Simulation summary

DFT (PBEsol) run on OH-terminated amorphous SiO2 (4.1 OH nm⁻²), band of the torsion of OH bonded to Si (the higher in wavenumber of 2 such; one mode per cell) at the reacting site after the step O-H* + HfCl4 → O-HfCl3* + HCl, 1.5 nm² cell (remark: not checked against measurements; one small patch, and a learned potential made the glass; the product may have lower forms; less sure, as it couples to atoms that were held; rough, from few k-points) finished: infrared intensity per cell, sum of the two in-plane polarizations = 5.2 km/mol
DFT (PBEsol) run on otherwise H-covered Si(110), band of the torsion of SiH bonded to Si (mixed with the bend of H bonded to two Si; one mode per cell) at the reacting site after the step SiH2Cl* → SiH* + HCl(g) (at two bonded surface atoms (Si-SiH2Cl and Si-H)), 1.3 nm² cell (remark: not checked against measurements; the product may have lower forms) finished: integrated IR absorption intensity per cell, polarised along the surface normal = 0.5 km/mol